DFT results

Task: estimate the PBEsol result for CTiV (P-3m1) (2 + 2 superlattice).
Answer: density 5.273 g/cc, average distance from each atom to its closest neighbor 2.038 angstrom, lattice parameter a 2.930 angstrom, cell length c 9.387 angstrom, mean separation ⟨d⟩ between vanadium and its 3 closest neighbors 2.009 angstrom and mean separation ⟨d⟩ between titanium and its 3 closest neighbors 2.095 angstrom